Computed values

α-cristobalite SiO2(101) with 4.9 single silanols per nm², band of the O-H stretch of hydrogen-bonded OH bonded to Mo (one mode per cell) at the reacting site after the step O-MoOCl3* + H2O → O-MoOCl2(OH)* + HCl (earlier: MoOCl4 binds at O-H and loses Cl as HCl), 1.6 nm² cell / rev-vdW-DF2 (remark: the product may have lower forms) / mean bond distance of the stretching bonds 1.009 Å